{"formula": "NaBiTi₂O₆", "sg": "Pc, No. 7", "xc": "r2SCAN", "mean atomic volume [Å³/atom]": 11.7}